* Hf2Fe2Ir4CoNi3Ga4 (Fmm2, #42): PBEsol enthalpy of formation -0.5 eV/atom
* CaLaCo4Ge4 (P4/mmm, #123): r²SCAN+rVV10 (remark: doubtful: it includes the strain energy of another functional's geometry) enthalpy of formation -0.5 eV/atom
* Ni8Cu (I4/mmm, #139): AM05 (remark: doubtful: it includes the strain energy of another functional's geometry) enthalpy of formation 0.0 eV/atom
* Zr2C (R-3m): PET-OMAD-S (machine-learned potential) enthalpy of formation -0.7 eV/atom
* MgBeHg4S6 (Cm, #8): PBEsol enthalpy of formation -0.5 eV/atom
* BiSe2Cl4 (P-1, #2): r²SCAN+D3(BJ) enthalpy of formation -0.8 eV/atom
* MgIn2Te4 (Ama2): AM05 (remark: doubtful: it includes the strain energy of another functional's geometry) enthalpy of formation -0.4 eV/atom
* ordered YAgTe1.5Se0.5 (P-3m1, #164): MACE-MPA-0 (machine-learned potential) enthalpy of formation -1.0 eV/atom
* HfCoSi (Pnma): TPSS (remark: doubtful: it includes the strain energy of another functional's geometry) enthalpy of formation -0.9 eV/atom
* Cu2TeCl6 (R-3): SevenNet-0+D3(BJ) (machine-learned potential) enthalpy of formation -0.6 eV/atom
* ordered Cd0.5Zn0.5S (Cm, #8): BEEF-vdW (remark: doubtful: it includes the strain energy of another functional's geometry) enthalpy of formation -0.8 eV/atom
* Ce4Cu3PtIn2 (Amm2): PET-OMat-S (machine-learned potential) enthalpy of formation -0.5 eV/atom
* BaZn2AlGe (I4mm, #107): HSE06 (remark: doubtful: it includes the strain energy of another functional's geometry) enthalpy of formation -0.3 eV/atom
* Sr3Lu4O9 (R3, #146): HSE06 enthalpy of formation -3.3 eV/atom
* ordered HfCuSn0.5Si0.5As0.5P0.5 (I212121, #24): OFR2 (remark: doubtful: it includes the strain energy of another functional's geometry) enthalpy of formation -0.5 eV/atom
* NbWS3Se (P3m1, #156): r²SCAN+rVV10 enthalpy of formation -1.0 eV/atom